DFT results

Q: What does r2SCAN+rVV10 with HSE06 band edges give for the point defect Br_Se in 2H-WSe₂ (No. 194)?
A: The transition level ε(+1/0) measured from the VBM is 1.20 eV and the transition level ε(+1/0) measured down from the CBM is 0.30 eV.

Q: What does r2SCAN give for the TaCo₃ (011̄2) surface (No. 166) (TaCo-terminated, with 2 Co beneath)?
A: The vacuum work function is 4.91 eV.

Task: estimate the r2SCAN result for the Sn₃GeO₅ (001) surface (No. 4) (terminated by half a plane of Sn, with Sn beneath).
Answer: direction-averaged surface stress (tensile positive) 0.2 N/m

Q: What does r2SCAN+rVV10 with HSE06 band edges give for the point defect V_Mo in 3R-MoSeS (in the growth environment that most promotes this defect) (remark: further charges may be stable)?
A: The E_form (E_F at midgap) is 3.90 eV.

Task: estimate the HSE06 result for the Sr₃MgGe₂ (121) surface (No. 72) (Sr-terminated, with Sr beneath, from the bulk band edges).
Answer: ionization potential 2.32 eV

Task: estimate the r2SCAN+rVV10 result for a randomly mixed alloy of AgInSeS (No. 122).
Answer: E_f -0.52 eV atom⁻¹

Task: estimate the r2SCAN with HSE06 band edges result for the point defect Hᵢ in CoP₃ (No. 204) (in the growth environment that most promotes this defect) (remark: further charges may be stable).
Answer: E_form at the VBM (q = +1) 2.15 eV and E_form at the VBM (q = -1) 2.24 eV

Q: What does r2SCAN with HSE06 band edges give for Mn on Zn's site in ZnWN2 (P63/mmc) (remark: Its formation energy is below zero at every Fermi level, so either the crystal takes up this defect in bulk, or a competing phase that would limit it isn't listed)?
A: The number of unpaired electrons per defect of charge 0 is 5.

Task: estimate the DD-RSH-CAM result for the point defect Hf_Cd in wurtzite CdSe (No. 186) (remark: further charges may be stable).
Answer: transition level ε(+2/+1) measured from the VBM 2.04 eV, transition level ε(+2/+1) measured down from the CBM 0.07 eV, transition level ε(+1/0) measured from the VBM 2.09 eV and transition level ε(+1/0) measured down from the CBM 0.02 eV

Task: estimate the r2SCAN+rVV10 result for the (10-4) surface of KYGeS4 (P21) (ending in K (out of K2Y2) over S, half a plane of K2Y2, Ge, 3 S, S, 3 S, Ge, KY2 (out of K2Y2) and Ge).
Answer: γ_surf 0.38 J m-2

Task: estimate the r2SCAN with HSE06 band edges result for the point defect Mo_As in AgMgAsO₄ (No. 82) (equilibrated with the crystal's decomposition phases) (remark: further charges may be stable).
Answer: E_form (E_F at midgap) 0.76 eV

Task: estimate the r2SCAN+rVV10 result for In₃Te₄ (No. 166).
Answer: lattice strain on going from bulk to free-standing monolayer -0.3 %, interlayer d-spacing of the bulk 13.67 Å and closest atomic contact between neighboring layers 4.03 Å